## triclinic Pd<sub>4</sub>PtNiGe<sub>3</sub> (P1)
r2SCAN+SOC results
density of electronic states g(E) within roughly 0.4 eV on either side of the Fermi level: 0.258 states/eV per atom

## (100) tetragonal LaMn<sub>2</sub>GeSi surface (I4mm), film thickness 4.0 Å
HSE06 results
remark: doubtful
electron work function: 3.4 eV